First-principles data

According to DFT (r2SCAN), the 119Sn Mössbauer spectrum of Au8Sn3 [C2/m] has a mean IS (vs. CaSnO3 or SnO2) of 2.32 mm/s.